Computed values

## α-cristobalite SiO2(101) with 4.9 single silanols per nm², reaction O-ZnMe* + NH3 → O-Zn(NH2)* + CH4 (co-reactant's ligand exchange; following O-H* + ZnMe2 → O-ZnMe* + CH4; the grafted Zn is bonded to one O of the surface), 1.63 nm² cell
transition-state theory on r2SCAN+rVV10 results
remark: this method missed its lab check on barriers
common logarithm of the rate coefficient in s⁻¹ for reaction from the adsorbed state at T = 400 °C: 5.3